Simulation summary

Calculations on a Mo_Ti center in cubic TiSrO3 (space group #221) (1 of 8 replaced) with DD-r2SCANH yield a theoretical widest band gap in the vicinity of the Fermi level of 1.791 eV and a theoretical gap between the highest occupied and lowest unoccupied levels of 0.000 eV. Experiment gives undoped TiSrO3 (cubic perovskite, Pm-3m) a band gap of 3.2 eV.
Calculations on a Br_C center (site 1 of 7) in 21R-SiC (Br doping level: 3.57%) with DFT-PBEsol yield a theoretical widest band gap in the vicinity of the Fermi level of 0.785 eV and a theoretical gap between the highest occupied and lowest unoccupied levels of 0.000 eV. In experiments on undoped SiC (21R, R3m), the band gap is 2.86 eV (4.2 K, indirect, exciton gap (exciton binding energy not added)).
Calculations on KNa2AcI6 (space group R3) with SCAN yield a theoretical widest band gap in the vicinity of the Fermi level of 4.483 eV and a theoretical gap between the highest occupied and lowest unoccupied levels of 4.483 eV.
With DFT-PBEsol, we obtain for a neutral Cl-on-Br antisite in Sr3AsClBr2 (space group P4/mmm) (28-atom cell) a theoretical widest band gap in the vicinity of the Fermi level of 1.375 eV and a theoretical gap between the highest occupied and lowest unoccupied levels of 1.375 eV.